According to the study of adsorption in HSE06+D4 (starting from r²SCAN's structures), the (10-10) surface of SrBe3O4 [P-62c] has a HSE06-D4 adsorption energy of NH3 of -0.97 eV.

At the the study of adsorption in HSE06+D4 (starting from r²SCAN's structures) level, a tetragonal CaCu2O4(110) slab [No. 88] shows a HSE06-D4 adsorption energy of NH3 of -1.53 eV.